Relaxed structures from a DFT study of these cases:
- interstitial S in VSi2 (P6222)
- a neutral Si vacancy in VSi2 (P6222)
- S trapped at a vacancy of Si in VSi2 (P6222)
- a neutral V vacancy in VSi2 (P6222)
- S trapped at a vacancy of V in VSi2 (P6222)
- S migration by the interstitial mechanism in VSi2 (P6222); on the way S takes a site of Si and pushes that atom out

They can include metastable forms, forms that only their symmetry keeps from distorting, and reference structures, such as a clean host or a free molecule. Many lattices were held, and may come from another functional. Learned potentials proposed many of the starting structures, and made any amorphous part.

A supercell (1 S, 108 Si and 53 V atoms), relaxed in r2SCAN:
162
Lattice="0 0 12.6569 13.5951 0 0 -6.7976 11.7737 0" pbc="T T T"
Si -3.314 11.182 0.936
V 3.407 1.966 1.023
Si -1.152 4.556 1.046
V -3.388 5.869 1.041
Si -1.085 7.196 1.043
Si -3.372 8.462 1.025
Si 1.124 8.474 1.034
V -1.11 9.8 1.022
Si 5.652 0.64 1.056
Si 10.168 0.632 1.051
Si 1.18 0.684 1.052
V -1.119 1.96 1.062
V 7.936 1.959 1.051
Si 1.176 3.284 1.058
Si 5.692 3.283 1.052
Si 10.233 3.278 1.054
Si 3.376 4.561 1.057
Si 7.905 4.551 1.053
V 1.143 5.884 1.051
V 5.674 5.887 1.057
Si 3.436 7.208 1.054
Si 7.976 7.198 1.059
Si 5.645 8.49 1.063
V -5.598 9.83 1.136
V 3.4 9.806 1.054
Si 1.164 11.128 1.05
Si 5.708 11.144 1.054
Si 4.557 1.375 3.14
Si 0.055 9.064 3.148
S -4.244 10.976 3.103
Si 0.002 1.271 3.188
Si 9.061 1.271 3.164
Si 2.264 2.612 3.167
Si 6.796 2.644 3.163
Si 11.339 2.627 3.17
V -0.004 3.921 3.161
V 4.535 3.943 3.17
V 9.062 3.887 3.166
Si -2.25 5.169 3.16
Si 2.266 5.171 3.164
Si 6.781 5.184 3.17
Si 9.068 6.393 3.165
Si 0.007 6.54 3.161
Si 4.529 6.558 3.166
V -2.254 7.792 3.162
V 2.269 7.834 3.163
V 6.796 7.823 3.171
Si -4.533 8.758 3.169
Si 4.521 9.111 3.168
Si -2.065 10.336 3.159
Si 2.262 10.492 3.161
Si 6.681 10.471 3.172
V -0.017 11.77 3.165
V 4.524 11.768 3.161
V -3.456 9.825 5.205
Si 7.944 0.636 5.274
Si 3.319 0.699 5.292
Si 12.454 0.651 5.288
V 1.115 1.968 5.304
V 5.641 1.964 5.269
V 10.179 1.961 5.279
Si -1.164 3.282 5.278
Si 3.355 3.294 5.274
Si 7.892 3.283 5.281
Si 1.151 4.56 5.273
Si 5.683 4.563 5.284
Si 10.218 4.551 5.278
V -1.139 5.883 5.273
V 3.389 5.89 5.276
V 7.92 5.876 5.287
Si -3.444 7.198 5.273
Si 1.101 7.206 5.273
Si 5.623 7.205 5.282
Si -1.107 8.483 5.266
Si 3.418 8.482 5.279
Si 7.916 8.496 5.301
V 1.122 9.808 5.268
V 5.65 9.81 5.295
Si 3.355 11.131 5.277
Si -5.718 11.176 5.325
Si -1.207 11.153 5.275
Si 5.624 0.639 7.378
Si 10.159 0.634 7.387
Si 1.096 0.654 7.415
V 3.397 1.972 7.4
V 7.921 1.957 7.384
V 12.452 1.965 7.398
Si 1.156 3.295 7.392
Si 5.685 3.284 7.387
Si 10.218 3.282 7.386
Si -1.169 4.564 7.385
Si 3.368 4.567 7.387
Si 7.895 4.558 7.389
V 1.127 5.888 7.382
V 5.662 5.885 7.389
V 10.192 5.89 7.38
Si -1.116 7.213 7.378
Si 3.424 7.21 7.388
Si 7.955 7.207 7.391
Si -3.437 8.499 7.374
Si 1.1 8.487 7.379
Si 5.633 8.486 7.396
V -1.141 9.815 7.367
V 3.397 9.809 7.384
V 7.915 9.812 7.403
Si -3.38 11.133 7.37
Si 1.148 11.129 7.378
Si 5.691 11.137 7.398
V 6.796 0.001 9.487
V 11.323 0.002 9.499
Si -0.008 1.275 9.499
Si 4.538 1.276 9.482
Si 9.059 1.277 9.493
Si 2.262 2.657 9.492
Si 6.797 2.651 9.492
Si 11.322 2.651 9.496
V -0.006 3.927 9.491
V 4.531 3.928 9.496
V 9.06 3.923 9.494
Si -2.272 5.201 9.491
Si 2.263 5.206 9.493
Si 6.797 5.202 9.497
Si -0.006 6.576 9.486
Si 4.532 6.577 9.497
Si 9.059 6.573 9.492
V -2.272 7.848 9.488
V 2.263 7.853 9.491
V 6.798 7.851 9.501
Si -4.537 9.117 9.493
Si -0.006 9.128 9.483
Si 4.532 9.128 9.498
Si -2.271 10.498 9.479
Si 2.263 10.497 9.491
Si 6.795 10.499 9.507
V -4.537 11.769 9.488
Si 3.415 0.674 11.543
Si 7.957 0.634 11.599
Si 12.495 0.639 11.608
V 1.128 1.968 11.587
V 5.667 1.961 11.595
V 10.197 1.956 11.602
Si -1.158 3.279 11.601
Si 3.371 3.297 11.597
Si 7.903 3.282 11.601
Si 1.158 4.562 11.6
Si 5.694 4.564 11.603
Si 10.226 4.553 11.598
V -1.131 5.878 11.594
V 3.401 5.886 11.603
V 7.929 5.889 11.607
Si -3.428 7.198 11.592
Si 1.107 7.202 11.591
Si 5.642 7.213 11.608
Si -1.102 8.476 11.585
Si 3.427 8.486 11.602
Si 7.962 8.504 11.622
V -3.394 9.806 11.583
V 1.13 9.807 11.595
V 5.665 9.814 11.613
Si -5.69 11.133 11.619
Si -1.163 11.133 11.586
Si 3.373 11.129 11.604

A supercell (1 S, 108 Si and 53 V atoms), relaxed in r2SCAN:
162
Lattice="0 0 12.6569 13.5951 0 0 -6.7976 11.7737 0" pbc="T T T"
Si 1.167 0.653 1.028
Si 5.643 0.65 1.04
Si 1.142 3.323 0.984
Si 3.37 4.598 1.04
V -3.391 5.872 1.049
Si -1.099 7.207 1.045
Si -3.404 8.472 1.035
Si 1.107 8.488 1.048
V -1.134 9.812 1.046
Si -3.359 11.137 0.995
Si 5.721 11.134 1.045
Si 10.178 0.639 1.056
V -1.094 1.96 1.065
V 3.364 1.998 1.097
V 7.932 1.964 1.057
Si 5.686 3.294 1.059
Si 10.233 3.281 1.052
Si -1.16 4.566 1.058
Si 7.904 4.554 1.052
V 1.13 5.888 1.059
V 5.668 5.89 1.057
Si 3.429 7.222 1.053
Si 7.971 7.2 1.056
Si 5.644 8.487 1.055
V -5.614 9.814 1.091
V 3.404 9.815 1.055
Si 1.163 11.137 1.054
Si 4.575 1.264 3.148
Si -0.043 1.264 3.18
Si 9.063 1.276 3.164
Si 6.786 2.65 3.166
Si 11.341 2.649 3.163
S 2.265 2.785 3.165
V 0.042 3.927 3.169
V 4.489 3.927 3.16
V 9.063 3.905 3.164
Si -2.256 5.191 3.167
Si 6.788 5.191 3.162
Si 2.266 5.297 3.164
Si 9.063 6.477 3.164
Si -0.008 6.573 3.165
Si 4.539 6.573 3.163
V -2.263 7.817 3.161
V 6.795 7.816 3.168
V 2.266 7.868 3.164
Si -4.532 8.9 3.164
Si 0.014 9.108 3.16
Si 4.517 9.108 3.168
Si -2.186 10.394 3.178
Si 6.718 10.394 3.151
Si 2.266 10.493 3.164
Si -4.531 11.353 3.163
V -0.03 11.764 3.166
V 4.561 11.763 3.163
V 1.167 1.999 5.232
V -3.45 9.814 5.238
Si 7.948 0.64 5.272
Si 3.364 0.652 5.3
Si 12.482 0.651 5.288
V 5.626 1.96 5.263
V 10.195 1.964 5.271
Si -1.153 3.293 5.269
Si 3.391 3.323 5.344
Si 7.894 3.281 5.277
Si 1.16 4.599 5.289
Si 5.691 4.567 5.271
Si 10.222 4.555 5.277
V -1.137 5.89 5.272
V 3.402 5.889 5.269
V 7.922 5.873 5.279
Si -3.438 7.2 5.272
Si 1.103 7.221 5.275
Si 5.631 7.207 5.283
Si -1.113 8.487 5.273
Si 3.423 8.489 5.281
Si 7.935 8.472 5.293
V 1.128 9.815 5.273
V 5.665 9.812 5.282
Si -5.704 11.138 5.333
Si -1.188 11.133 5.284
Si 3.369 11.137 5.274
Si 5.626 0.645 7.383
Si 10.168 0.641 7.383
Si 1.113 0.67 7.397
V -1.132 1.966 7.384
V 3.401 1.972 7.401
V 7.924 1.96 7.381
Si 1.159 3.29 7.377
Si 5.687 3.286 7.385
Si 10.224 3.283 7.383
Si -1.162 4.565 7.381
Si 3.377 4.588 7.407
Si 7.899 4.558 7.386
V -3.399 5.888 7.381
V 1.132 5.894 7.385
V 5.665 5.888 7.389
Si -1.109 7.213 7.381
Si 3.427 7.216 7.388
Si 7.957 7.201 7.39
Si -3.432 8.491 7.375
Si 1.102 8.493 7.384
Si 5.637 8.487 7.391
V -1.136 9.816 7.381
V 3.401 9.815 7.383
V 7.927 9.809 7.394
Si -3.377 11.127 7.386
Si 1.156 11.138 7.382
Si 5.699 11.136 7.39
V 2.265 0.003 9.493
V 6.796 0.003 9.492
V 11.33 0.003 9.494
Si -0.001 1.277 9.491
Si 4.533 1.276 9.494
Si 9.063 1.28 9.492
Si 6.797 2.65 9.493
Si 11.329 2.65 9.492
Si 2.265 2.663 9.492
V -0.001 3.928 9.486
V 4.532 3.928 9.5
V 9.063 3.922 9.493
Si -2.267 5.2 9.49
Si 2.265 5.21 9.493
Si 6.798 5.2 9.495
Si -0.004 6.581 9.49
Si 4.534 6.581 9.495
Si 9.063 6.571 9.492
V -2.268 7.85 9.488
V 2.265 7.855 9.493
V 6.799 7.85 9.498
Si -4.532 9.118 9.492
Si -0.002 9.13 9.49
Si 4.533 9.13 9.495
Si -2.27 10.5 9.489
Si 2.265 10.499 9.492
Si 6.801 10.501 9.496
Si 7.958 0.642 11.602
Si 12.5 0.646 11.602
Si 3.417 0.671 11.589
V 1.13 1.972 11.583
V 5.664 1.966 11.601
V 10.202 1.96 11.604
Si -1.155 3.286 11.6
Si 3.373 3.29 11.609
Si 7.903 3.283 11.602
Si 1.154 4.588 11.578
Si 5.693 4.565 11.604
Si 10.227 4.558 11.599
V -1.134 5.887 11.596
V 3.399 5.893 11.6
V 7.93 5.888 11.604
Si -3.425 7.2 11.595
Si 1.104 7.216 11.597
Si 5.641 7.213 11.604
Si -1.107 8.487 11.594
Si 3.428 8.493 11.601
Si 7.963 8.491 11.61
V -3.396 9.809 11.59
V 1.13 9.815 11.602
V 5.667 9.816 11.604
Si -5.687 11.127 11.599
Si -1.168 11.136 11.595
Si 3.375 11.137 11.603
